{"compound": "silicon (100)-(2×1) with a single hydrogen on each dimer atom", "system": "etch step (*Si)2(*SiH)SiH + H2(g) → (*Si)2SiH2 + *SiH2 (H2 breaking the Si-Si dimer bond), lateral cell area of 1.18 nm²", "method": "r²SCAN+rVV10", "remark": "not checked against measurements", "E_ads of the reactant prior to reaction (more negative = stronger binding) [eV]": -0.03, "ΔE from the separated reactants to the product [eV]": -0.21}